DFT results

1. H at the Σ3(112)[11̄0] symmetric tilt GB in fcc Ir, interstitial, 5.52 solute atoms per nm²: PBEsol + Landauer transport (remark: the same calculation in r2SCAN missed its lab check on pure metals' clean boundaries; may not be converged) RA_doped − RA_clean -0.055 fΩ m², RA 0.508 fΩ m², mean electron reflection probability 50.6 %, G/A (Landauer) 0.9945 ×10¹⁵ S/m²